Simulation summary

| Crystal | System | Method | Remark | Result |
|---|---|---|---|---|
| an O vacancy with added N near the interface of amorphous Al2O3 on amorphous InGaZnO4 | 2.0 Å into the amorphous Al2O3 from interface 1 | r2SCAN | one site in one model; shallow levels aren't counted; the defect moves or rebonds away from this site; includes a wider rearrangement of the stack; a more oxidized form may be more stable | most stable defect charge state with the Fermi energy at the amorphous InGaZnO4 valence-band edge 5 e |
| substitutional Zn on an Si site near the amorphous SiO2/amorphous InGaZnO4 interface | 0.5 Å into the amorphous SiO2 from interface 2, at a site bonded to 4 O | r2SCAN | one site in one model; shallow levels aren't counted; includes a wider rearrangement of the stack | most stable defect charge state with the Fermi energy at the amorphous InGaZnO4 valence-band edge 0.00 e; stable charge state with the Fermi level at the conduction band minimum of a-InGaZnO4 -2 e |
| extra O atom at an interstitial site near the amorphous HfO2/amorphous InGaZnO4 interface | 3.2 Å into the amorphous HfO2 from interface 2, bonded to 1 Hf + 1 O at charge +2, bonded to 1 Ga + 2 In + 1 Zn at charge -2 | TASK | one site in one model; shallow levels aren't counted; the defect moves or rebonds away from this site; its depth differs with its charge | most stable defect charge state with the Fermi energy at the amorphous InGaZnO4 valence-band edge 0.00 e; stable charge state with the Fermi level at the conduction band minimum of a-InGaZnO4 -2 e |